Crystal  Space group  Theory  Energy of mixing from HfZrGe2O8 and HfZrSi2O8 in the I-4 structure [meV/atom]
HfZrSiGeO8  I-4  PBE  4.965